Simulation summary

| Crystal | System | Theory | Remark | Transition level above valence band of monoclinic HfO2 (+1/0) [eV] |
|---|---|---|---|---|
| O vacancy near the interface of monoclinic HfO$_2$(001) on amorphous SiO$_2$ | d = 3.5 Å from interface 2 into the monoclinic HfO$_2$ layer, site with 3 Hf nearest neighbours | DFT-r2SCAN | one site in one model; a nearby site is lower; a lower state of another sort isn't counted; the same calculation in HSE06 missed its lab check | 3.33 |